We ran r²SCAN on Sc4ZrN2 [P3m1] and found that its formation energy from the elements is -1.24 eV atom⁻¹.
We ran r²SCAN on the (100) surface of FeTaO4 [Pmc21] and found that its IP is 7.31 eV.
When ZnTaN2 [P2_1/m] is calculated with r²SCAN, the formation energy from the elements is -0.82 eV atom⁻¹.
When Ba2CuSe3 [Immm] is calculated with r²SCAN, the magnetic moment is 0.00 μB per atom.
We ran r²SCAN on Sc2CrMoN5 [P3m1] and found that its average volume per atom is 10.1 Å3/atom.
When CdZn2TeSe2 [Cc] is calculated with r2SCAN+rVV10, the magnetic moment is 0.00 μB per atom.
We ran r2SCAN+rVV10 on In2GeSe4(100) [C2/m] and found that its IP is 5.21 eV.
We ran r²SCAN on Gd2RuO5 [P2_1/c] (remark: the magnetic order is undecided) and found that its largest atomic magnetic moment is 6.84 Bohr magnetons, its net magnetization is 0.24 T, its absolute value of the spin polarization at E_F is 100 % and its energetic preference for ferromagnetism over the lowest-lying alternative ordering is -4 meV per magnetic atom.
We ran r²SCAN on Mn2FeGa(001) [P4/mmm] and found that its γ_surf is 1.76 J m⁻².
When tellurium dioxide (TeO2) [Pbcn] is calculated with r²SCAN, the density ρ is 4.96 g/cm³, the E_compound − E_competing phases is 18 meV atom⁻¹ and the E_coh is 3.69 eV atom⁻¹. As measured, TeO2 (P41212) has a cohesive energy of 241.8 kcal/mol. As measured, TeO2 (tetragonal 422, P41212) has a density of 5990 kg/m³.
We ran HSE06 on B3N3I2 [Cm] and found that its computed electronic band gap is 1.90 eV.
We ran r2SCAN+U on LaCuO3(10-14) [R-3c] and found that its γ_surf is 1.19 J m⁻².
We ran r2SCAN+rVV10 on CrZrSe3F [C2/m] and found that its density ρ is 5.42 g/cm³, its E_compound − E_competing phases is 125 meV atom⁻¹ and its E_coh is 4.78 eV atom⁻¹.
When Fe3Ga5O12 [Pm] is calculated with r²SCAN, the K_0 is 174 GPa.
We ran r²SCAN on BiGaO3 [C2/c] and found that its density ρ is 9.03 g/cm³, its E_compound − E_competing phases is 62 meV atom⁻¹ and its E_coh is 4.37 eV atom⁻¹.
When Al2WO6 [Pbcn] is calculated with r2SCAN+U, the formation energy from the elements is -2.85 eV atom⁻¹.
When Sr3SnO4 [R3m] is calculated with r²SCAN, the formation energy from the elements is -2.59 eV atom⁻¹.
When Mg10MnBi6Te2 [P3m1] is calculated with r2SCAN+rVV10, the stabilization energy of the most stable spin configuration found, collinear or not, relative to the trial's own configuration is 10.2 meV per magnetic atom, the frozen-geometry noncollinear (NCL) energy gain is 7.6 meV per magnetic atom, the energy gain of noncollinear order over the lowest collinear state is 7.3 meV per magnetic atom and the E_FM − E_min (minimum over collinear and non-collinear orders) is 77 meV per magnetic atom.
We ran r²SCAN on MgTi(BO3)2 [R-3] and found that its density ρ is 3.46 g/cm³, its E_compound − E_competing phases is 15 meV atom⁻¹ and its E_coh is 6.50 eV atom⁻¹.
When Y3Fe4Ge2Si4 [Cmmm] is calculated with r²SCAN (remark: the magnetic order is undecided), the magnetic moment is 0.00 μB per atom.
We ran r2SCAN+U on Mn3AlO6 [Ia-3] and found that its magnetic moment is 0.00 μB per atom.
We ran G0W0 with spin-orbit coupling on W3Se5S5 [P1] and found that its computed electronic band gap is 2.04 eV.
We ran r²SCAN on CrAuAl2 [P-1] and found that its formation energy from the elements is -0.21 eV atom⁻¹.
When CuSi3 [P-3m1] is calculated with r²SCAN, the magnetic moment is 0.00 μB per atom.
When BaCr2SnS5 [P-1] is calculated with r²SCAN, the average volume per atom is 24.6 Å3/atom.
We ran r²SCAN on W3OsC2 [P-6m2] and found that its average volume per atom is 12.0 Å3/atom.
We ran HSE06 on YAg2O4 [C2/c] and found that its computed minimum vertical gap between the valence and conduction bands is 1.70 eV.
When Cu2CdSiS4 [Pmn21] is calculated with r²SCAN, the formation energy from the elements is -0.65 eV atom⁻¹.
We ran r2SCAN+U on CaFeMoO4 [Pmc2_1] and found that its largest atomic magnetic moment is 3.96 Bohr magnetons, its net magnetization is 0.00 T and its energetic preference for ferromagnetism over the lowest-lying alternative ordering is -135 meV per magnetic atom.
When AgGa4P3Se2 [I-4m2] is calculated with r2SCAN+rVV10, the magnetic moment is 0.00 μB per atom.
We ran r²SCAN on CaZr5C3 [P-3m1] and found that its average volume per atom is 18.3 Å3/atom.
When Mn3PdGa8 [P4/mmm] is calculated with r²SCAN, the K_0 is 86 GPa.